Calculated properties

With DFT-r2SCAN, we obtain for SrPdO3 [C2/m] a mean distance from the Sr site to its 9 nearest neighbours of 2.726 Å.